First-principles data

With r2SCAN meta-GGA, we obtain for LiPtBi intermetallic (F-43m) a relative energy of the PbFCl-type form of 25 meV per atom.
With r2SCAN+rVV10, we obtain for half-Heusler ZrCoBi a relative energy of the PbFCl-type form of 249 meV per atom.